| compound | symmetry | theory | result |
|---|---|---|---|
| T′-type La-326 | - | r2SCAN+U | bulk over shear modulus 2.34; longitudinal sound speed 5.71 km/s; transverse sound speed 2.98 km/s; mean sound speed 3.33 km/s; Debye temperature 411 K; minimum lattice thermal conductivity 1.1 W/(m K) |
| HoO3V | P2_1/c, no. 14 | r2SCAN+U | bulk over shear modulus 2.13; longitudinal sound speed 6.49 km/s; transverse sound speed 3.49 km/s; mean sound speed 3.90 km/s; Debye temperature 520 K; minimum lattice thermal conductivity 1.5 W/(m K) |
| InRhRuTa | F-43m, no. 216 | r2SCAN meta-GGA | bulk over shear modulus 4.62 |
| La3Se6Y2 | R-3m, no. 166 | r2SCAN+rVV10 | bulk over shear modulus 2.16; longitudinal sound speed 3.49 km/s; transverse sound speed 1.87 km/s; mean sound speed 2.09 km/s |
| Cr2HfS6Sc | R3, no. 146 | r2SCAN meta-GGA | bulk over shear modulus 4.90; transverse sound speed 2.04 km/s; mean sound speed 2.31 km/s; Debye temperature 255 K; minimum lattice thermal conductivity 0.70 W/(m K) |
| AuCuN2Ti4 | P-6m2, no. 187 | r2SCAN meta-GGA | bulk over shear modulus 2.20 |
| V2CrPd | P4/mmm | r2SCAN meta-GGA | bulk over shear modulus 2.93 |
| Mg3MnPd4 | P4/mmm, no. 123 | r2SCAN meta-GGA | bulk over shear modulus 2.26 |